Simulation summary

* (1 1 0)-oriented A15 vanadium-gallium surface, terminated by 2 V, with V beneath: r2SCAN workfunction 3.8 eV
* TbCu4Ag in F-43m, (111) surface, ending in 3 Cu over Tb: r2SCAN workfunction 4.7 eV
* (2 1 0)-oriented tetragonal B2Ir5Mg2Si surface in P4/mbm, #127, Mg-terminated, with Mg2Ir3Si beneath: r2SCAN workfunction 4.3 eV
* (1 0 0)-oriented orthorhombic Cr2GaV surface in Ama2, #40, terminated by a half layer of Cr, with VCrGa, pattern: 1 of 2 that end so beneath: r2SCAN workfunction 4.2 eV
* Ba3Sc2TaO9 in P-3m1, (10-10) surface, ending in 2 O over BaScO, 2 O and BaTaO: r2SCAN workfunction 5.5 eV
* (0001)-oriented rhombohedral GaInSc4Zn2 surface in R-3m, #166, terminated by a half layer of In, with Sc beneath: r2SCAN workfunction 4.2 eV
* (10-11)-oriented CaCu5-type Fe5Y surface, terminated by a half layer of Fe, with YFe2 beneath: r2SCAN workfunction 3.7 eV
* (1 0 1)-oriented orthorhombic C3Nb2Zr surface in Immm, #71, NbC-terminated, with NbC beneath: r2SCAN workfunction 3.7 eV
* Mn4As3 in C2/m, (001) surface, ending in Mn over As and As: r2SCAN workfunction 4.5 eV
* (01-12)-oriented rhombohedral B2Ca3Ni7 surface in R-3m, #166, terminated by a half layer of Ni, with CaNi beneath: r2SCAN workfunction 3.3 eV
* (0 0 1)-oriented orthorhombic HoNiSi2 surface in Cmcm, #63, HoNiSi2-terminated, with HoNiSi2 beneath: r2SCAN workfunction 4.2 eV
* (10-11)-oriented hexagonal EuIn2P2 surface in P63/mmc, #194, P-terminated, with EuIn (out of EuIn2) and In beneath: r2SCAN+rVV10 workfunction 4.5 eV
* (1 1 1)-oriented A15 trichromium silicide surface, terminated by 3 Cr, with Si beneath: r2SCAN workfunction 4.0 eV [experiment: Cr3Si (phase not stated): work function 3.23 eV (1400 K, thermionic emission)]
* (1 1 0)-oriented orthorhombic CoFe5 surface in Cmmm, #65, terminated by a half layer of Fe, with Fe, Fe and Co beneath: r2SCAN workfunction 4.2 eV
* (1 0 0)-oriented cubic AlFe4Sc surface in F-43m, #216, terminated by a half layer of Sc, with 2 Fe beneath: r2SCAN workfunction 3.4 eV
* CsUZrTe5 in Pmma, (011) surface, ending in Te over U: r2SCAN+rVV10 workfunction 4.3 eV
* (1 2 1)-oriented tetragonal MnPd4 surface in I4/m, #87, MnPd4-terminated, with MnPd4 beneath: r2SCAN workfunction 4.9 eV
* (0001)-oriented 2H-elemental silver surface, Ag-terminated, with Ag beneath: r2SCAN workfunction 4.4 eV [experiment: Ag (phase not stated): work function 4.26 eV (relatively uncertain value, photoemission)]
* (1 1 1)-oriented cubic Fe2Sc surface in Fd-3m, #227, Fe-terminated, with Sc beneath: r2SCAN workfunction 3.6 eV
* (1 3 1)-oriented orthorhombic IrMn2 surface in Cmcm, #63, IrMn2-terminated, with IrMn2 beneath: r2SCAN workfunction 4.7 eV
* (1 1 1)-oriented cubic La6Mg23Sb surface in Fm-3m, #225, terminated by 3 La, with 3 Mg beneath: r2SCAN workfunction 2.9 eV
* Zr5Sn3 in P63/mcm, (10-11) surface, ending in 2 Zr over Sn: r2SCAN workfunction 3.5 eV
* (1 0 0)-oriented beta-IrTi surface in Pm-3m, #221, terminated by a half layer of Ti, with Ir beneath: r2SCAN workfunction 3.5 eV
* (1 0 0)-oriented monoclinic Ni4P16W surface in C2/c, #15, terminated by 2 P, with P beneath: r2SCAN workfunction 5.4 eV